Computed values

Task: estimate the PBE0-D3(BJ) result for the gas-phase reaction TaCl2(NMe2)3 → TaCl2(NMe2)2 + NMe2 (remark: not checked against measurements).
Answer: DH_298 (bond dissociation enthalpy) 269.1 kJ/mol and molar reaction entropy Δ_rS_m at 298 K and 1 bar 192 J/(mol K)